compound  space group  theory  result
HgFe(SCN)₄  I4̄  r2SCAN  sizes of spin moments (with spin-orbit coupling, Fe) 3.22 μB; net spin moment (with spin-orbit coupling) 4.00 μB per formula unit
Cs₂USe₃  C2/m  r²SCAN+rVV10  sizes of spin moments (with spin-orbit coupling, U) 1.86 μB
Cu₂MnTeO₆  R3  r²SCAN+U  sizes of spin moments (with spin-orbit coupling, Mn) 4.14 μB; net spin moment (with spin-orbit coupling) 3.00 μB per formula unit
PaNpO₄  R3̄m  r2SCAN  sizes of spin moments (with spin-orbit coupling, Np) 3.13 μB